| compound | space group | system | theory | remark | result |
|---|---|---|---|---|---|
| X2-Lu2SiO5 | C2/c | p-type conduction | HSE06 + SOC | - | S at carrier concentration 1e+19 cm⁻³ and T = 900 K 573 uV/K; S at carrier concentration 1e+20 cm⁻³ and T = 900 K 373 uV/K; S at carrier concentration 1e+21 cm⁻³ and T = 900 K 166 uV/K |
| orthorhombic CsCdZnF6 | Imma | - | DFT-r2SCAN | has imaginary modes; without LO-TO splitting | highest phonon wavenumber at q = 0 (without LO–TO splitting) 529 cm⁻¹ |
| 3R-MoSe2 | - | - | DFT-r2SCAN | - | fixed-lattice dE_CBM/dT at 300 K -0.18 meV/K; fixed-lattice zero-point renormalisation of the conduction band edge -28 meV; fixed-lattice ΔE_CBM(300 K) -64 meV |
| tetragonal SrLa2Ta2N6 | I4/mmm | 600 K | DFT-r2SCAN | - | frequency at which the normalised accumulated lattice thermal conductivity reaches 50% 80 cm⁻¹; frequency at which the normalised accumulated lattice thermal conductivity reaches 90% 467 cm⁻¹ |
| orthorhombic RbAuS | Cmcm | 300 K | r²SCAN+rVV10 | - | lattice thermal conductivity κL of an individual 100 nm crystallite along the a axis 1.5 W/m·K; intragrain lattice thermal conductivity along b for a grain size of 100 nm 0.68 W/m·K; intragrain lattice thermal conductivity along c for a grain size of 100 nm 1.2 W/m·K |
| monoclinic CaZnTi2O6 | C2/c | - | DFT-r2SCAN | - | root-mean-square displacement of Ca along one axis at 298 K 0.100 Å; root-mean-square displacement of Zn along one axis at 298 K 0.093 Å; root-mean-square displacement of Ti along one axis at 298 K 0.075 Å; root-mean-square displacement of O along one axis at 298 K 0.098 Å |
| tetragonal Cs3PdH5 | P4/mbm | n-type conduction | HSE06 + SOC | - | S at carrier concentration 1e+18 cm⁻³ and T = 600 K -646 uV/K; S at carrier concentration 1e+19 cm⁻³ and T = 600 K -449 uV/K; S at carrier concentration 1e+20 cm⁻³ and T = 600 K -256 uV/K; S at carrier concentration 1e+21 cm⁻³ and T = 600 K -102 uV/K |
| tetragonal Mg3BN3 | P4/mmm | - | DFT-r2SCAN | - | E_form -0.99 eV atom⁻¹ |